First-principles data

## 4H-polytype SiC(112̄0) otherwise covered by H, reaction SiH3Cl(g) → SiH3* + Cl* (dissociative adsorption; SiH3 goes to the C atom and Cl to the Si atom) at two bonded surface atoms (bare Si and bare C), slab model with a 1.07 nm² lateral cell
r2SCAN+rVV10 results
length of the newly formed Si-C bond in the product: 1.93 Å
length of the newly formed Cl-Si bond in the product: 2.11 Å